RPBE + dilute-defect thermodynamics with r2SCAN vibrations run on Ni2Si (dinickel silicide) (space group Pnma), nickel self-interstitial (Ni_i), nickel split-interstitial pair centered on an nickel lattice site, approx. ⟨010⟩-oriented (remark: not checked against measurements) finished: log10 c_eq (per lattice site) at 400 °C, stoichiometric composition = -20.1, log₁₀ of the thermal-equilibrium defect concentration per lattice site at 400 °C for an 0.2 at.% Ni excess = -18.8, log₁₀ of the thermal-equilibrium defect concentration per lattice site at 400 °C for an 0.2 at.% Si excess = -24.0
RPBE + dilute-defect thermodynamics with r2SCAN vibrations run on Al3Ta (space group I4/mmm), interstitial Ta, Ta-Al dumbbell on Al's site, oriented about ⟨001⟩, D022 structure (remark: not checked against measurements) finished: log10 c_eq (per lattice site) at 400 °C, stoichiometric composition = -45.1, log₁₀ of the thermal-equilibrium defect concentration per lattice site at 400 °C for an 0.2 at.% Al excess = -50.6, log₁₀ of the thermal-equilibrium defect concentration per lattice site at 400 °C for an 0.2 at.% Ta excess = -40.9